Simulation summary

Compound & Space group & Theory & Spectral reflectance R(λ) at 450 nm [%] & Spectral reflectance R(λ) at 550 nm [%] & Spectral reflectance R(λ) at 633 nm [%] & Spectral reflectance R(λ) at 650 nm [%] \\
\hline
ZrTi2AuN & P4/mmm, tetragonal & r2SCAN & 53 & 50 & 54 & 54 \\
Hf$_{4}$ON & I4$_{1}$md & r2SCAN & 43 & 40 & 43 & 43 \\
Cu$_{4}$PdS$_{4}$ & I$\bar{4}$2m & r2SCAN & 26 & 30 & 60 & 61 \\
YZnSi & P6$_{3}$/mmc & r2SCAN & 42 & 49 & 48 & 47 \\
Y$_{2}$PdPt$_{3}$Al$_{4}$ & P$\bar{4}$m2 & r2SCAN & 51 & 59 & 63 & 63 \\
LaMgPd$_{2}$In$_{4}$ & Amm2 & r2SCAN & 56 & 58 & 59 & 59 \\
Zn$_{2}$Al$_{2}$Sn & I4/mmm & r2SCAN & 83 & 83 & 81 & 81 \\
Hf4SnGe & P4/mcc & r2SCAN & 46 & 45 & 46 & 46 \\